First-principles data

| Formula | Space group | Case | Theory | Remark | Result |
|---|---|---|---|---|---|
| SiSSe | Ima2 | -1% biaxial strain in the (010) plane | rVV10 | doubtful: it relaxed to a cell whose proportions differ from the given one's by over 8% | energy relative to the unstrained cell 0.828 meV/atom; mean in-plane stress, positive in tension -0.500 GPa |
| Sr4Te3 | R-3m, rhombohedral | uniaxial [11-20] strain of +2% | DFT-PBEsol | - | energy relative to the unstrained cell 1.707 meV/atom; uniaxial stress, positive in tension 0.689 GPa |
| Ca3GeO | Imma | +2.25% biaxial strain in the (001) plane, other dimensions held | MACE-MPA-0+D3(BJ) (machine-learned potential) | - | energy relative to the unstrained cell 9.470 meV/atom; mean in-plane stress, positive in tension 3.081 GPa |
| hafnium molybdate (HfMo2O8) | P-3m1, trigonal | (0001)-plane biaxial strain: -3.6%, cell clamped out of plane | rVV10 | doubtful: it relaxed to a cell whose proportions differ from the given one's by over 8% | energy relative to the unstrained cell 26.02 meV/atom; mean in-plane stress, positive in tension -7.781 GPa |
| γ-trisilicon tetranitride | Fd-3m, cubic | +1% biaxial strain parallel to (111) | DFT-PBEsol | - | energy relative to the unstrained cell 4.129 meV/atom; mean in-plane stress, positive in tension 7.823 GPa |
| rock-salt columbium carbide | Fm-3m, cubic | +2% biaxial strain parallel to (110) | r2SCAN+D3(BJ) | doubtful | energy relative to the unstrained cell 17.10 meV/atom |
| KLaS2 | R-3m | +3% uniaxial strain along [1-100] | DFT-PBEsol | - | energy relative to the unstrained cell 5.382 meV/atom; uniaxial stress, positive in tension 2.066 GPa |
| CuIn2AsSe2 | I-4m2, tetragonal | +3% biaxial strain parallel to (001) | DFT-PBEsol | - | energy relative to the unstrained cell 8.649 meV/atom; mean in-plane stress, positive in tension 1.808 GPa |